Simulation summary

| crystal | space group | system | functional | remark | result |
|---|---|---|---|---|---|
| trigonal CrN3NbTi | P-3m1 | P-3m1 order with 33% unlike pairs | GGA-PBE | doubtful: it includes the strain energy of another functional's geometry | energy relative to the P3m1 order -0.894 meV/atom |
| cubic ordered RbTa0.5Nb0.5S3 | Fm-3m | - | GGA-PBE | - | volume 23.4 Å³/atom |
| trigonal ordered MoSe1.5Te0.5 | P3m1 | +0.8% biaxial strain in the (0001) plane | PET-MAD-S 1.6+D3(BJ) (machine-learned potential) | - | volume 22.1 Å³/atom |
| PbZrO3 | P4mm | - | DFT-LDA | - | computed band gap 2.12 eV |